r²SCAN with HSE06 band edges predicts that Cd-site Nd in ordered Cd0.5Zn0.5SiP2 (I-4, #82) (in the growth environment that most promotes this defect) has a formation energy at the VBM for charge state +1 of 0.98 eV, a formation energy at the VBM for charge state 0 of 2.83 eV, a formation energy at the VBM for charge state -1 of 4.96 eV and a formation energy at the VBM for charge state -2 of 7.70 eV.